Simulation summary

Q: What does r2SCAN with semicore states give for a Ga atom (bonded to 5 O at 1.86 to 2.25 Å) in amorphous In-Ga mixed oxide with a molar In-to-Ga ratio of 1:1 (defect-free, quenched sample 6) (remark: such values missed their lab check; a learned potential made the glass)?
A: The ⁷¹Ga NMR quadrupolar coupling parameter C_Q is -16.9 MHz.

Task: estimate the r2SCAN on r2SCAN+rVV10 geometries result for a surface O atom (bonded to 3 Al; accepting an H bond from O; 2.4 Å below the adsorbate-free surface's top heavy atom) beside reacted SiMe3Cl (split into C3H9Si (on O) and Cl (on Al)) on hydroxylated (0001)-oriented α-Al$_2$O$_3$ slab with 5.1 singly coordinated and 5.1 bridging OH groups per nm² (coverage 0.73 per nm²) (remark: other products may be lower).
Answer: Q$_{Bader}$ of O (ground state) -1.63 e and Bader charge on O in the core-hole state, including the charge of the hole -0.93 e

Task: estimate the r2SCAN+rVV10//rev-vdW-DF2 result for BHOC(CH$_3$)(CHC(CH$_3$)(O))* → BOC(CH$_3$)(CHC(CH$_3$)(O))* + H* on Pt(111) (remark: the same calculation in rev-vdW-DF2 missed its lab check; the saddle has no imaginary mode on a rigid slab).
Answer: E$_a$ from the adsorbed reactant 0.06 eV

Task: estimate the DFT-r2SCAN result for a silicon-on-nitrogen antisite next to a substitutional aluminum impurity at the silicon site in β-silicon nitride (on the N site with 3 Si neighbours at a mean 1.73 Å, net spin 0 μB at charge +2 and 1 μB at charge +1) (remark: it has rearranged away from the named sites; one charge is never the lowest (negative U); this method missed its lab check).
Answer: charge-state transition level (2+/+) referenced to the VBM 1.19 eV and charge-state transition level (2+/+) under the CBM 3.80 eV

Q: What does HSE06-D3//r2SCAN+rVV10 give for adsorbed atomic Br on clean monoclinic HfO$_2$(-111) (coverage 0.76 per nm²) (remark: not checked against measurements)?
A: The electronic adsorption energy ΔE$_{ads}$, exothermic negative is -1.19 eV and the adsorption energy referenced to half a gas-phase Br$_2$ molecule is -0.04 eV.

Q: What does HISS give for V_O with added H near the a-HfO$_2$/a-Al$_2$O$_3$ interface (0.9 Å into the amorphous Al2O3 from interface 1) (remark: one site in one model; includes a wider rearrangement of the stack; not checked against measurements)?
A: The energy released on binding a free H atom, with the Fermi level at the conduction-band minimum of amorphous HfO$_2$ is 4.09 eV.

Task: estimate the r2SCAN+rVV10 + transition-state theory with a kT/h prefactor result for a regular Zr–O bond near the m-ZrO$_2$(001)/a-SiO$_2$ interface (0.3 Å into the monoclinic ZrO2 from interface 1, total charge 0, reaction: Zr-O + H2 → Zr-H + H-O) (remark: one path at one site in one model; not checked against measurements).
Answer: log10(k$_f$/s⁻¹) with zero-point energy correction at 125 °C -8.8, log10(k$_f$/s⁻¹) with zero-point energy correction at 400 °C 0.3, base-10 logarithm of the reverse rate constant (s⁻¹) including zero-point energy at 125 °C 8.1 and base-10 logarithm of the reverse rate constant (s⁻¹) including zero-point energy at 400 °C 10.3

Task: estimate the DFT-r2SCAN result for rutile GeO2 (P42/mnm) with Nb on 2.08% of the Ge sites (7.5×10²⁰ cm⁻³) (periodic array of neutral dopants, at the undoped r2SCAN lattice) (remark: not checked against measurements).
Answer: average linear lattice strain if the cell were allowed to relax 0.206 %, stress-free strain along c 0.337 %, relative change in lattice parameter perpendicular to c at zero stress 0.141 %, (Δa/a)/N$_{dopant}$ 2.77 Å³ and computed band gap change due to dopant-induced lattice strain alone -0.095 eV

Q: What does rev-vdW-DF2 give for Mo(cyclo[C(CH2)CHCHCHCHCH])(PhMe) adsorbed on Mo(110) precovered with 9.1 O per nm² (1.75 nm² cell) (remark: this method missed its lab check on clean surfaces; an adsorbate's ring lies on the surface, and has nearly left its metal; it binds differently on the clean surface)?
A: The change in adsorption energy relative to the clean surface (positive = weaker binding) is 2.31 eV.

Task: estimate the optB88-vdW//rev-vdW-DF2 result for SiH3SiH2SiH2 adsorbed on Si-terminated CoSi2(111) precovered with 3.4 (EtCp) per nm² (1.49 nm² cell) (remark: the same calculation in rev-vdW-DF2 missed its lab check on clean surfaces; a pose with a barely broken bond is lower; an adsorbed state may be short-lived; the layer has a lower arrangement that the search missed; the clean surface was searched harder than the layer; the clean surface's cell may differ in width).
Answer: change in adsorption energy relative to the clean surface (positive = weaker binding) 1.28 eV

Q: What does DFT-HSE06 give for a sulfur-on-zinc antisite in cubic zinc sulfide (net spin 0 μB at charge 0 and 1 μB at charge -1) (remark: such energies were too low in their lab check)?
A: The classical (Franck-Condon) emission energy for radiative electron capture at charge 0 is 0.15 eV, the vertical photoionization energy for electron emission from charge state -1 is 2.35 eV, the vertical PL energy, valence band hole captured by the defect at q = -1 is 1.03 eV and the vertical excitation energy from the VBM to the defect level, initial charge state 0 is 3.23 eV.

Q: What does r2SCAN on HSE06 geometries give for a substitutional scandium impurity at the titanium site next to a substitutional sodium impurity at the strontium site in tetragonal strontium titanate (charge -1, spin 1/2, about C1 symmetry, nucleus: Sc with 6 O at 2.03 to 2.09 Å, part of the defect, 4.32 Å from the atom with the most spin) (remark: this charge is never the stable one; some of the distortion may be the host's own)?
A: The spin density integrated over the atom's Voronoi cell is -0.001 electrons.

Q: What does r2SCAN+rVV10 give for the band of the Ga-O stretch of OH bonded to Ga (6 modes per cell) on GaAs(110) with OH and H coadsorbed one per site on all first-layer Ga and As atoms respectively (1.4 nm² cell) (remark: not checked against measurements)?
A: The absolute IR intensity A per cell (E-field perpendicular to the surface) is 100 km/mol.

Q: What does DFT-HSE06 give for a substitutional oxygen impurity at the nitrogen site next to a substitutional carbon impurity at the nitrogen site in c-boron nitride (charge +1, spin 1/2, about C1 symmetry, nucleus: B with 3 N at 1.53 to 1.54 Å and 1 C at 1.72 Å, 1.72 Å from the atom with the most spin)?
A: The C$_Q$(¹¹B) is 1.07 MHz, the asymmetry of the EFG tensor is 0.31, the spin density integrated over the atom's Voronoi cell is 0.139 electrons, the s contribution to the site's PAW-sphere spin magnetisation is 0.009 electrons and the p-orbital spin population in the atom's PAW sphere is 0.100 electrons.

Q: What does LAK on r2SCAN geometries give for an H atom (neighbours Zn at 1.66 Å (which has 3 O), Zn at 1.69 Å (4 O); nearest O at 2.54 and 2.79 Å) at interstitial H (charge -1; as H on metal; nearest metals Zn at 1.7 Å, Zn at 1.7 Å, Zn at 2.6 Å, Zn at 2.7 Å and Zn at 3.0 Å) in amorphous mixed oxide of indium, gallium and zinc in the atomic proportions 2:1:3 (remark: such values missed their lab check, which had only other elements; a learned potential made the glass; usually not the lowest form at this charge; includes a lasting rearrangement of the glass)?
A: The ²H quadrupole coupling constant C_Q is 0.058 MHz and the asymmetry η$_Q$ of the quadrupole coupling tensor is 0.59.

Q: What does DFT-r2SCAN give for an O atom (bonded to 3 In and 1 Ga; to 3 In without the defect; 2.99 Å from the defect) at interstitial H (charge -1; as H on metal; nearest metals Zn at 1.6 Å, Ga at 1.8 Å, Ga at 2.6 Å, Ga at 3.2 Å and In at 3.2 Å) in amorphous mixed oxide of indium, gallium and zinc in the atomic proportions 1:2:1 (remark: such values missed their lab check; a learned potential made the glass; usually not the lowest form at this charge; includes a lasting rearrangement of the glass)?
A: The nuclear quadrupole coupling constant C_Q of ¹⁷O is 1.85 MHz and the asymmetry η$_Q$ of the quadrupole coupling tensor is 0.78.

Task: estimate the LAK on r2SCAN geometries result for an O atom (neighbours Ga at 1.87 Å (which has 4 O), Ga at 1.88 Å (4 O), Ga at 1.91 Å (3 O); 2.73 Å from the defect) at interstitial H (charge -1; as H on metal; nearest metals Ga at 1.6 Å, Zn at 2.2 Å, Zn at 2.8 Å, Ga at 2.9 Å and Ga at 3.0 Å) in amorphous Ga-Zn oxide (Ga:Zn = 5:1) (remark: such values missed their lab check; a learned potential made the glass; usually not the lowest form at this charge).
Answer: nuclear quadrupole coupling constant C_Q of ¹⁷O 5.72 MHz and asymmetry η$_Q$ of the quadrupole coupling tensor 0.34

Q: What does r2SCAN on r2SCAN+rVV10 geometries give for an unsupported (111) nanosheet comprising 10 cationic layers of orthorhombic Pca21-Hf$_{0.5}$Zr$_{0.5}$O$_2$ (polar axis c, Hf and Zr in alternate planes, bare) (remark: not checked against measurements)?
A: The E(parent bulk) − E(monoclinic P21/c bulk) is 54.6 meV per cation and the vacuum level difference between the polar faces (positive minus negative) is -3.96 eV.

Q: What does DFT-r2SCAN give for oxygen vacancy in amorphous In$_2$O$_3$ (180-atom sample no. 2) (remark: a learned potential made the glass; not checked against measurements; the RPA puts such levels lower in energy; the neutral vacancy may ionise in a larger cell)?
A: The thermodynamic (+2/0) level measured downwards from the conduction band minimum, with the site optimized separately for each charge state is -0.86 eV.

Q: What does LAK on r2SCAN geometries give for Lu-doped InGaZnO$_4$ (R3m, 11.1% of Zn sites substituted, 1.4×10²¹ cm⁻³) (crystal with Ga and Zn in separate layers, periodic array of neutral dopants, at the undoped r2SCAN lattice, no spin-orbit coupling) (remark: not checked against measurements)?
A: The doped-to-undoped band velocity ratio at the Fermi surface, corrected for supercell band folding is 1, the unfolded-band spectral weight at k$_F$ is 99 %, the Lu band character at E$_F$ is 1.1 % and the host band weight on the substitution site before doping (at the Fermi surface) is 0.9 %.

Q: What does PBEsol on HSE06 geometries give for a Ga dangling bond (backed by three N) (charge +1; 1.0 Å into the GaN from the interface; nearest its centre are Ga at 0.0 Å, N at 1.9 Å and N at 1.9 Å) in a stack of SiO$_2$/GaN(1-100) interface (remark: atoms' shifts narrowly missed their lab check; one small model of the interface)?
A: The defect-induced initial-state ΔE$_B$(Ga 2p) for one atom at a distance of 0.0 Å from the defect center is 1.95 eV, the defect-induced N 1s BE shift without final-state effects (mean of 2 atoms 1.9 Å from the defect center, lower signed value of the 2 site types there) is 1.02 eV, the defect-induced initial-state N 1s binding-energy shift for one atom 1.9 Å from the defect center (higher-valued of 2 site types at that distance) is 1.08 eV, the mean defect-induced chemical shift of the gallium 2p binding energy (initial state, 2 atoms at 3.0 Å from the defect centre) is 0.69 eV, the defect-induced initial-state ΔE$_B$(Si 2p) for one atom at a distance of 3.1 Å from the defect center is 0.68 eV and the mean defect-induced chemical shift of the gallium 2p binding energy (initial state, 2 atoms at 3.1 Å from the defect centre) is 0.61 eV.

Task: estimate the r2SCAN on HSE06 geometries result for a vacancy on the gallium sublattice next to a substitutional scandium impurity at the gallium site in gallium nitride (charge -2, spin 1/2, about C1 symmetry, nucleus: N with 4 Ga at 1.95 to 1.96 Å, 2.97 Å from the atom with the most spin, the lower in isotropic coupling's size of 2 such).
Answer: ¹⁴N nuclear quadrupole coupling constant 0.04 MHz and spin density integrated over the atom's Voronoi cell 0.040 electrons

Q: What does G0W0@ωB97X-D3(BJ)//ωB97X-D3(BJ) give for gaseous In(MeCp) (name: (methylcyclopentadienyl)indium) (remark: not checked against measurements)?
A: The binding energy of the occupied level numbered 2 from the HOMO, degenerate sets counted once is 8.4 eV, the binding energy of the occupied level numbered 3 from the HOMO, degenerate sets counted once is 8.9 eV, the binding energy of the occupied level numbered 4 from the HOMO, degenerate sets counted once is 12.3 eV, the binding energy of the occupied level numbered 5 from the HOMO, degenerate sets counted once is 12.6 eV, the binding energy of the occupied level numbered 6 from the HOMO, degenerate sets counted once is 13.2 eV and the binding energy of the occupied level numbered 7 from the HOMO, degenerate sets counted once is 13.5 eV.

Task: estimate the r2SCAN-D4//ωB97X-D3(BJ) result for the gas-phase dissociative ionization e⁻ + Se(NHMe)(NEtMe) → Se(NEtMe) + NHMe⁺ (rearranged) + 2 e⁻ (remark: not checked against measurements).
Answer: E$_{th}$ (thermochemical, 0 K) 7.95 eV